Computed values

When Ru at the Σ3 (111)[1-10] STGB in bcc Mo (areal solute density 1.45 atoms/nm²) is calculated with PBEsol (remark: the same calculation in r2SCAN missed its lab check), the impurity segregation energy at its preferred segregation site, relative to its preferred site in bulk molybdenum (negative if bound) is -1.12 eV.